DFT results

Al2O3, (0001) film, about 9 Å thick, with Ga for the outermost Al by RPBE => ionization potential 6.20 eV
Al<sub>4</sub>GaPAs<sub>4</sub> (R3m), (11-20)-oriented surface, d<sub>slab</sub> = 8.0 Å by GGA-PBE => computed band gap 1.17 eV
vacancy-ordered double perovskite PdRb<sub>2</sub>Cl<sub>6</sub>, (111)-oriented surface, d<sub>slab</sub> = 11.4 Å by r²SCAN => ionization potential 7.03 eV
Ga<sub>4</sub>Se<sub>3</sub>S (P3m1), mercury substituting for gallium (HgGa) (site 1 of 4), 1/16 substitution by PBE+D3(BJ) (remark: doubtful: the moment doesn't fit the electron count, so bands are partly filled on this k-mesh) => net spin moment of the cell 0.554 μB, largest spin moment on one atom 0.028 μB
Al<sub>4</sub>Li<sub>5</sub> (P-3m1), (11-20)-oriented surface, d<sub>slab</sub> = 6.7 Å by PBE+D3(BJ) => density of states within about 0.2 eV of the Fermi level 0.413 states/eV per atom
WTe<sub>2</sub> (Pmn2<sub>1</sub>), neutral tellurium vacancy (VTe) (site 1 of 4), 24 atoms per supercell by PBE+D3(BJ) => density of states within about 0.4 eV of the Fermi level 0.339 states/eV per atom
D022 Al<sub>3</sub>Ti, (100)-oriented surface, d<sub>slab</sub> = 5.7 Å by GGA-PBEsol => density of states within about 0.2 eV of the Fermi level 0.841 states/eV per atom
FeMnLaGe<sub>2</sub> (I-4m2) by GGA-PBE => density of states within about 0.2 eV of the Fermi level 0.482 states/eV per atom, spin polarisation near the Fermi level 16.84 %, largest spin moment on one atom 2.710 μB
tetradymite-type Bi2Te2Se (R-3m), sheet, 2 layers by r²SCAN+D3(BJ) => ionization potential 5.37 eV
Sc<sub>2</sub>O<sub>3</sub> (R-3c), (0001)-oriented surface, d<sub>slab</sub> = 4.7 Å by vdW-DF2 => ionization potential 4.08 eV
Al<sub>2</sub>InP<sub>3</sub> (P3m1), (11-20)-oriented surface, d<sub>slab</sub> = 7.9 Å by PBE+D3 => ionization potential 5.75 eV
CdF<sub>2</sub>, (111)-oriented slab, t ≈ 10 Å, outermost F atoms replaced with Cl by HSE06@PBE => ionization potential 9.16 eV
InNaS<sub>2</sub> (R-3m), selenium substituting for sulfur (SeS), 1/14 substitution by GGA-PBEsol => lattice constant a 3.812 Å, lattice constant c 19.97 Å, mean distance from the doped site to its 6 nearest neighbours 2.821 Å, change in volume per atom 1.061 %
zinc-blende SnC by LAK => volume 16.6 Å³/atom
TiMo3S8 (P-6m2) by DFT-LDA => density of states within about 0.4 eV of the Fermi level 0.144 states/eV per atom
Sn2SiGe3 (P3m1) by rev-vdW-DF2 (remark: doubtful: it includes the strain energy of another functional's geometry) => formation energy 0.11 eV/atom
CdHg2Te3 (P2), In substituting for Hg (site 2 of 3), 1 in 8 by DFT-LDA => lattice constant a 6.488 Å, lattice constant b 6.478 Å, lattice constant c 10.21 Å, mean distance from the doped site to its 4 nearest neighbours 2.834 Å, change in volume per atom 1.269 %
Al<sub>9</sub>Sr<sub>4</sub>Ba (R-3m) by GGA-PBE => density of states within about 0.4 eV of the Fermi level 0.487 states/eV per atom, energy of mixing from Sr5Al9 and Ba5Al9 in the R-3m structure -8.644 meV/atom
chalcopyrite GaAgS<sub>2</sub>, (110)-oriented surface, d<sub>slab</sub> = 6.1 Å by GGA-PBE => mean distance to the nearest neighbour 2.305 Å, distance between the film's outermost nuclei 4.854 Å, shortest distance between two atoms 2.186 Å
Al<sub>2</sub>SbAs (P-4m2) by HSE06@PBE => computed widest gap near the Fermi level 1.296 eV, computed gap between filled and empty levels 1.296 eV
CuZrSiP (P4/nmm), neutral antisite silicon on the copper sublattice (SiCu), 32 atoms per supercell by GGA-PBEsol => density of states within about 0.4 eV of the Fermi level 0.306 states/eV per atom
SiO<sub>2</sub> (Cm), neutral oxygen vacancy (VO) (site 13 of 14), O-rich environment, 36 atoms per supercell by TPSS (remark: doubtful: it includes the strain energy of another functional's geometry) => formation energy 5.49 eV
Pb<sub>5</sub>SeTe<sub>4</sub> (I4/mmm), (110)-oriented surface, d<sub>slab</sub> = 9.6 Å by GGA-PBEsol => ionization potential 4.51 eV
InTi<sub>2</sub>N<sub>3</sub> (P-3m1), oxygen substituting for nitrogen (ON) (next to 3 In and 3 Ti), 1/12 substitution by GGA-PBEsol => lattice constant a 3.074 Å, lattice constant c 7.654 Å, mean distance from the doped site to its 6 nearest neighbours 2.287 Å, change in volume per atom 0.297 %